| Compound | Symmetry | System | Method | Remark | Result |
|---|---|---|---|---|---|
| indium(II) selenide (InSe) | - | free-standing 2D crystal | DFT (LDA) | - | electron affinity 4.49 eV |
| AgIr | No. 123 | (1+1) SL | revPBE | - | calculated band gap 0.00 eV |
| Zn6SSe5 | No. 8 | - | GLLB-SC | - | electron effective mass 0.13 m_e |
| HfZrN | P-421m | 2 + 2 superlattice | SevenNet-l3i5 (machine-learned potential) | - | volume 16.0 Å³/atom |
| BaSrCa2N2Cl2 | No. 160 | (1+1) SL | PET-MAD-S 1.6+D3(BJ) (machine-learned potential) | - | bulk modulus 55 GPa |
| WMoS2Se2 | No. 156 | - | PBE+D3(BJ) | - | electron effective mass 0.52 m_e |
| Sn2SSeTe2 | No. 156 | - | PBE+D3(BJ) | - | formation energy -0.23 eV/atom |
| CrNF | Cmmm | - | DFT (PBEsol) | - | formation energy -1.04 eV/atom |
| TiSnS2TeSe | No. 156 | (2+2) SL | rev-vdW-DF2 | - | density of states within about 0.4 eV of the Fermi level 0.351 states/eV per atom |
| VTiC2 | No. 166 | - | AM05 | - | density of states within about 0.4 eV of the Fermi level 0.404 states/eV per atom |
| ordered MoS1.5Se0.5 | No. 156 | - | GFN1-xTB (tight binding) | doubtful: it relaxed to a cell whose proportions differ from the given one's by over 8% | electron effective mass 0.81 m_e |
| Sb2Se2Te | - | free-standing 2D crystal, bilayer, 180° twist, Se on top of Te | DFT (LDA) | doubtful | ionization potential 4.75 eV |
| tungsten(IV) telluride (WTe2) | - | free-standing 2D crystal, two stacked monolayers, same orientation, tellurium over hollow sites | rev-vdW-DF2 | - | calculated band gap 1.03 eV |
| PtTe2 | - | sheet, two layers, turned 180°, Te over Te | HSE06@PBE | - | ionization potential 4.78 eV |
| Ti2HfSiS8 | No. 51 | (2+2) SL | PET-OMAD-S (machine-learned potential) | - | volume 19.2 Å³/atom |
| Cd2Zn2Se2TeS | No. 156 | (1+1) SL | Stillinger-Weber (force field) | - | volume 25.8 Å³/atom |